Computed values

KLaSn2O6 [P4/mmm], at 10 GPa by DFT (r2SCAN) => atomic volume 12.7 Å3/atom